Computed values

Compound & Space group & Functional & Bulk modulus [GPa] \\
\hline
ordered HgS0.5Se0.5 & I-42d & PET-OMAD-S (machine-learned potential) & 54 \\
MnScCsCl6 & P312 & DFT-PBEsol & 17 \\